Y₇B [C2/m, no. 12] / r²SCAN / theoretical density 4.40 g/cm3 / decomposition energy (negative if stable) 13 meV/atom / energy of cohesion 4.48 eV per atom / N(EF) 0.80 per eV per atom
NaSrNbVO6 [P21], (102) surface / r²SCAN / E_vac − EF 4.31 eV
BaAl2O3(TeO3) [P-1] / r²SCAN / cell volume per atom 14.3 A^3/atom
MnLiSb [P4/nmm, no. 129] / r²SCAN+rVV10 / cell volume per atom 20.6 A^3/atom
ScCaSrO₃Cl [P4/nmm, no. 129] / r²SCAN+rVV10 / net magnetic moment μ 0.00 Bohr magnetons per atom
AlY₃Sb₄ [Amm2, no. 38] / r²SCAN+rVV10 / net magnetic moment μ 0.00 Bohr magnetons per atom
V₃FeS₄Cl₄ [Cc, no. 9] / r²SCAN+rVV10 / K0 33 GPa
YCu3O3 [P2/c] / r²SCAN / calculated band-gap energy 0.68 eV
antiperovskite PtFe₃N / r²SCAN / G 75 GPa / Young's modulus 202 GPa
MnNi2Bi [P63/mmc] / r²SCAN+rVV10 / maximum local moment m_max 3.89 μ_B / saturation magnetization 0.90 T / abs(P(EF)) 1 % / FM stabilisation energy against the most favourable competing order 23 meV per magnetic atom
Bi₃Ga₄Sb [P4̄3m, no. 215], start: HSE06 / G₀W₀@HSE06 with spin-orbit coupling / energy margin of the class assignment at the G0W0 level 1.31 eV / E_inv (G0W0, negative for inverted bands) -1.31 eV / lasting inversion energy E_inv at the G_0W_0 level -1.31 eV
CaBa₄Ge [Cm, no. 8] / r²SCAN (remark: the magnetic order is undecided) / net magnetic moment μ 0.08 Bohr magnetons per atom
RuTi₂O₅ [C2/c, no. 15] / r²SCAN+U / calculated band-gap energy 0.62 eV
BaNiC [P21/m] / r²SCAN / cell volume per atom 24.1 A^3/atom
BaLi₂I₄ [I422, no. 97] / AFQMC on cohesion (with the RPA's size correction) / auxiliary-field QMC cohesive energy E_coh 3.24 eV per atom / proportion of the cohesion energy arising from correlation effects 28 %
NiVF4 [P21/c] / r²SCAN+U / cell volume per atom 11.8 A^3/atom
SrFe4O7 [P-31m] / r²SCAN+U / cell volume per atom 13.4 A^3/atom
BaLaMnF7 [P21] / r²SCAN+U / maximum local moment m_max 4.19 μ_B / saturation magnetization 0.00 T / FM stabilisation energy against the most favourable competing order -14 meV per magnetic atom
Ga₄FeCuO₈ [P1̄, no. 2] / r²SCAN+U / theoretical density 5.95 g/cm3 / decomposition energy (negative if stable) 67 meV/atom
Sr₂Ta₂O₁₃S₂ [Cmce, no. 64] / r²SCAN / calculated Eg^dir 3.50 eV
TmFePd6 [P4/mmm] / r²SCAN (remark: 4f moments left out; the magnetic order is undecided) / maximum local moment m_max 3.57 μ_B / saturation magnetization 0.41 T / abs(P(EF)) 22 % / FM stabilisation energy against the most favourable competing order 0.0 meV per magnetic atom
Cs8AuTl3In8 [R-3c] / r²SCAN+rVV10 / cell volume per atom 43.1 A^3/atom
Cu₂KCl₄F [P2₁/c, no. 14] / r²SCAN+rVV10 / net magnetic moment μ 0.00 Bohr magnetons per atom
Tl₆Se₂S [C2/m, no. 12] / HSE06+D3 / net magnetic moment μ 0.00 Bohr magnetons per atom